Crystal & Case & Theory & Remark & Result \\
\hline
gas-phase ligand exchange Ru(EtCp)(dmpd) + AlCl3 → Ru(EtCp)Cl + Al(dmpd)Cl2 & dmpd: 2,4-dimethylpentadienyl & ωB97X-D3(BJ) & - & molar reaction entropy Δ$_r$S at T = 298 K and p = 1 bar 52.7 J/(mol K); zero-point vibrational energy contribution to the heat of reaction -5.6 kJ/mol \\
gas-phase abstraction pathway from Cu(dmap)2 + H to Cu(CH$_3$N(CH$_3$)CH$_2$C(CH$_3$)O)(dmap) + H$_2$ & dmap: 1-dimethylamino-2-propoxide & ωB97X-D3(BJ) & - & molar reaction entropy Δ$_r$S at T = 298 K and p = 1 bar 33.4 J/(mol K); zero-point vibrational energy contribution to the heat of reaction -9.9 kJ/mol \\
vapor-phase exchange reaction of IrH(CO)$_4$ with SiH$_3$N(CH$_3$)$_2$ yielding Ir(N(CH$_3$)$_2$)(CO)$_4$ and SiH$_4$ & - & ωB97X-D3(BJ) & - & molar reaction entropy Δ$_r$S at T = 298 K and p = 1 bar -34.6 J/(mol K); zero-point vibrational energy contribution to the heat of reaction -5.8 kJ/mol \\
RuCl2(CO)3 + SiCl2 → Ru(SiCl3)Cl(CO)3 (insertion, gas phase) & - & ωB97X-D3(BJ) & - & molar reaction entropy Δ$_r$S at T = 298 K and p = 1 bar -184.9 J/(mol K); zero-point vibrational energy contribution to the heat of reaction 6.3 kJ/mol \\
gas-phase reaction Cu(iPr-amd) + H2O → Cu(OH) + HiPr-amd & iPr-amd: N,N'-diisopropylacetamidinato & PBE0-D3(BJ) & not checked against measurements & ΔS of reaction at T = 298 K and p = 1 bar 28 J/(mol K) \\
metathesis reaction W(CH$_3$)$_6$ + GeH$_4$ → WH(CH$_3$)$_5$ + GeH$_3$CH$_3$ in the gas phase & - & ωB97X-D3(BJ) & - & molar reaction entropy Δ$_r$S at T = 298 K and p = 1 bar 31.6 J/(mol K); zero-point vibrational energy contribution to the heat of reaction 2.0 kJ/mol \\
the gas-phase addition Nb((CH3)3CN)(N(CH3)2)3 + N2H4 → Nb((CH3)3CNH)(N(CH3)2)3(NH2NH) & - & ωB97X-D3(BJ) & - & molar reaction entropy Δ$_r$S at T = 298 K and p = 1 bar -198.4 J/(mol K); zero-point vibrational energy contribution to the heat of reaction 8.9 kJ/mol \\
SiHCl$_2$F + HF → SiCl$_2$F$_2$ + H$_2$ (gas-phase protonolysis) & - & ωB97X-D3(BJ) & - & molar reaction entropy Δ$_r$S at T = 298 K and p = 1 bar -31.5 J/(mol K); zero-point vibrational energy contribution to the heat of reaction -12.6 kJ/mol \\
TiF$_4$ + HBr → TiBrF$_3$ + HF (gas-phase protonolysis) & - & ωB97X-D3(BJ) & - & molar reaction entropy Δ$_r$S at T = 298 K and p = 1 bar 8.9 J/(mol K); zero-point vibrational energy contribution to the heat of reaction 5.1 kJ/mol \\
the gas-phase ligand exchange ScCp3 + AlCl3 → ScCp2Cl + AlCpCl2 & - & ωB97X-D3(BJ) & - & molar reaction entropy Δ$_r$S at T = 298 K and p = 1 bar 52.1 J/(mol K); zero-point vibrational energy contribution to the heat of reaction -0.6 kJ/mol \\
isolated-molecule (gas-phase) reaction Sb(N(CH$_3$)$_2$)3 + HCOOH → Sb(N(CH$_3$)$_2$)2(HCOO) + HN(CH$_3$)$_2$ & - & ωB97X-D3(BJ) & - & molar reaction entropy Δ$_r$S at T = 298 K and p = 1 bar 7.7 J/(mol K); zero-point vibrational energy contribution to the heat of reaction 2.4 kJ/mol \\
the gas-phase protolysis Pt(CH3)3Cp + HCOOH → Pt(HCOO)(CH3)3 + CpH & - & ωB97X-D3(BJ) & - & molar reaction entropy Δ$_r$S at T = 298 K and p = 1 bar -0.4 J/(mol K); zero-point vibrational energy contribution to the heat of reaction -2.7 kJ/mol \\